Simulation summary

Task: estimate the r2SCAN+rVV10 result for a Cl atom (in Cl3Ta; bonded to Ta; accepting an H bond from N; Cl-Ta 2.39 Å; one of 2 alike) of the adsorbed product of the step N-TaCl4* + H → N-TaCl3* + HCl (earlier: TaCl5 binds at N-H and loses Cl as HCl) on θ-TaN(0001), with a full layer of NH in the places of the next N (adsorbed at a surface density of 1.12 × 10¹⁴ per cm²) (remark: an idealized termination; the program warned about the relaxation's electronic state; the product may have lower forms).
Answer: hydrogen-bond length from H to its acceptor (accepted from N) 2.23 Å and height above the adsorbate-free surface's top heavy atom 2.8 Å